When an isolated pair of neutral Br and W atoms (lowest electronic state found, positive if the W end is positive) is calculated with scalar-relativistic r2SCAN, the dipole moment at a separation of 0.35 Å is -0.35 D, the dipole moment at a separation of 0.4 Å is 1.77 D, the dipole moment at a separation of 0.45 Å is 0.22 D, the dipole moment at a separation of 0.5 Å is -3.26 D, the dipole moment at a separation of 0.6 Å is -3.97 D and the dipole moment at a separation of 0.7 Å is -3.48 D.